First-principles data

formula	space group	case	theory	remark	calculated band gap [eV]	experimental value
HfTiNiSi3	Pm	-	r²SCAN	-	0.00	-
orthorhombic B1 Ga2 N3(100)	Imm2, #44	5.9 Å film	HSE06	-	3.16	-
Ag6 Au3 In2	-	thin film exposing the (001) face, about 10 Å thick (on the ordered crystal's own axes), with Bi for the outermost Ag	HISS	-	0.00	-
Zr4GeC2S	P-6m2	(11-20) surface, 8.4 Å film	HSE06	-	0.00	-
orthorhombic Cr1 W1(001)	Imma, #74	4.3 Å film	HSE06	-	0.00	-
Ta4W3Mo4	C2/m	(100) surface, 14.3 Å film	HSE06	-	0.00	-
Y3Sb2Te	-	(10-10) film, about 11 Å thick ({211} on the underlying cubic axes), with Lu for the outermost Y	HSE06	-	0.00	-
tetragonal Al2 Mn4 Ta1 Ti1	P4/mmm, #123	-	PBEsol	-	0.00	-
monoclinic Nb1 Te6 Ti2	C2/m, #12	-	HSE06	-	0.00	-
orthorhombic La2 Mg1 O4(110)	Cmce, #64	10.0 Å film	WC	-	3.45	-
tetragonal Ag8 Pd1(110)	I4/mmm, #139	12.1 Å film	HSE06	-	0.00	-
monoclinic ordered Ag2Al0.75Ga0.25	Cm, #8	-	PBEsol	-	0.00	-
tetragonal ordered In0.2Ga0.8As(100)	I-4m2, #119	6.1 Å film	HSE06	-	0.73	In0.2Ga0.8As (alloy, F-43m): band gap = 1.13 eV (film, 300 K, direct, epitaxial single crystal on (100) GaAs, n = 1e17 to 1e18 cm-3, electroreflectance)
orthorhombic Cu1 Fe1 Pt1(100)	Imm2, #44	6.7 Å film	TASK	-	0.00	-
Nb2Mo3S7Se3	Cm	sheet, 1 layer	rVV10	-	0.17	-
delta-Pd2Al3	P-3m1	(10-10) surface, 14.6 Å film	HSE06	-	0.00	-
hexagonal Au1 Si1 Y1(10-10)	P-62m, #189	6.0 Å film	HSE12	-	0.00	-
tetragonal Al5 Co1 Cu2 Ni2(110)	P4mm, #99	8.2 Å film	HSE06	-	0.00	-
tetragonal Au1 C2 Cs1(110)	P4/mmm, #123	6.7 Å film	HSEsol	-	2.98	-
Co1 Cu1 H6 K2	-	thin film exposing the (11-20) face, about 11 Å thick (on the ordered crystal's own axes), with Cl for the outermost H	HISS	-	2.25	-
orthorhombic Cu1 Fe1 Sb2 Te2	Pmc2_1, #26	-	PBEsol	not the ground state	0.00	-
trigonal Cs1 Te1 Tl1(11-20)	P3m1, #156	12.4 Å film	r2SCAN+SOC	-	1.18	-
KAuI4	P21/c	(001) surface, 20.3 Å film	HSE06	-	1.25	-
monoclinic As3 Ga1 In4 N2	C2/m, #12	-	HSE06	-	0.00	-
tetragonal Pb4 S1 Se4 Sn1(100)	I4/m, #87	4.8 Å film	N12-SX	-	0.83	-
monoclinic Pb1 Se12 Sr3 Zr4	Pm, #6	-	sX-LDA	-	0.71	-
RhPdZnAl	P4mm	(110) surface, 6.4 Å film	HSE12s	-	0.00	-
hexagonal Mg3 Pd2 Pt1 Y3(10-10)	P-62m, #189	6.3 Å film	HSE06	-	0.00	-
orthorhombic F6 Pb2 Sr1(001)	Immm, #71	6.2 Å film	HSE06	-	5.33	-
Pb4Sn2S2TeSe3	Cm	-	HSE03	-	0.21	-
Pb5S2SeTe2	Imm2	(010) surface, 9.3 Å film	LDA	-	0.76	-
hexagonal Ni3 Rh1(0001)	P6_3/mmc, #194	8.2 Å film	v2-sregTM	-	0.00	-